Computed values

DFT-PBEsol run on Ga1 In1 O3 in Cm, No. 8, +3% [001] uniaxial strain, lateral dimensions fixed finished: average nearest-neighbour interatomic distance = 1.970 Å, min. Ga–1NN distance = 1.876 Å, maximum distance from Ga to its first-shell neighbors = 2.115 Å